Computed values

According to r2SCAN meta-GGA, Ba4Nb2O9 (space group Imm2) has a total magnetic moment per atom of 0.0 Bohr magnetons per atom.
At the r2SCAN meta-GGA level, L21 InAu2Sc shows a total magnetic moment per atom of 0.0 Bohr magnetons per atom.
According to r2SCAN+U, WCrMn2O6 (space group No. 1) has a total magnetic moment per atom of 0.6 Bohr magnetons per atom.
At the GGA-PBE level, HfCo3Si2 (space group P6/mmm) shows a total magnetic moment per atom of 0.0 Bohr magnetons per atom.
At the HSE06+D3 level, CdBiO2Cl (space group No. 107) shows a total magnetic moment per atom of 0.0 Bohr magnetons per atom.
At the GGA-PBE level, Ni3LuGe2 (space group No. 191) shows a total magnetic moment per atom of 0.0 Bohr magnetons per atom.
According to r2SCAN+rVV10, BePbO2 (space group No. 29) has a total magnetic moment per atom of 0.0 Bohr magnetons per atom.
At the r2SCAN meta-GGA level, Sr2HgAs2 (space group Ibam) shows a total magnetic moment per atom of 0.0 Bohr magnetons per atom.